First-principles data

wurtzite gallium nitride (P6$_3$mc), gallium–nitrogen divacancy, charge +2, spin 1, about Cs symmetry, nucleus: Ga with 4 N at 1.89 to 1.98 Å, 3.29 Å from the atom with the most spin, mean of 2 alike by hybrid DFT (HSE06) (remark: the isotropic part lacks core polarization) -> A$_{iso}$(⁶⁹Ga) -10.4 MHz, b(⁶⁹Ga) (axial hf term, A∥ = a + 2b) 0.30 MHz
β-gallium(III) oxide, N-on-O substitution next to a Ga-site vacancy, charge -1, spin 1/2, on the Ga site with 4 O at a mean 1.84 Å and the O site with 3 Ga at a mean 1.87 Å, about C1 symmetry, nucleus: Ga with 6 O at 1.93 to 2.05 Å, 2.9 Å from the atom with the most spin by DD-PBE0 on HSE06 geometries (remark: this charge is never the stable one; the isotropic part lacks core polarization) -> A$_{iso}$(⁶⁹Ga) 15.6 MHz, b(⁶⁹Ga) (axial hf term, A∥ = a + 2b) 2.35 MHz
IGZO (InGaZnO$_4$) (P2/m), Ga interstitial, Ga and Zn ordered in rows, charge +2, spin 1/2, about Cs symmetry, nucleus: Ga with 5 O at 1.86 to 2.03 Å, 4.85 Å from the atom with the most spin by PBEsol on HSE06 geometries (remark: this charge is never the stable one; the isotropic part lacks core polarization) -> A$_{iso}$(⁶⁹Ga) 75.2 MHz, b(⁶⁹Ga) (axial hf term, A∥ = a + 2b) 0.82 MHz
bixbyite indium(III) oxide, Ga-on-In substitution, charge +1, spin 1/2, on the In site with 6 O at a mean 2.18 Å, about C1 symmetry, nucleus: Ga with 6 O at 1.97 to 2.13 Å, part of the defect, 2.13 Å from the atom with the most spin by PBEsol on HSE06 geometries (remark: the isotropic part lacks core polarization) -> A$_{iso}$(⁶⁹Ga) -41.6 MHz, b(⁶⁹Ga) (axial hf term, A∥ = a + 2b) -0.47 MHz